First-principles data

With DFT (r2SCAN), we obtain for BaZnSi (P4/nmm, No. 129) a formation energy per atom of -0.41 eV/atom. Calculations on WTeS (P6₃mc, No. 186) with r²SCAN+D4 yield a formation energy per atom of -0.44 eV/atom. With DD-r²SCANH with spin-orbit coupling, we obtain for BaMg(BF₄)F₃ (R3̄, No. 148) a smallest vertical gap relative to the band gap E_g, both from DD-r2SCANH of 0.00 eV. Calculations on Li₂MnOS (I2₁2₁2₁, No. 24) with DFT (r2SCAN) yield a transport spin polarization for the optimal current direction of 0.0 %, a max. AM spin splitting of 0.00 eV, an average altermagnetic spin splitting of 0.000 eV and an energy of the lowest non-altermagnetic order relative to the lowest altermagnetic order of -23.0 meV per magnetic atom.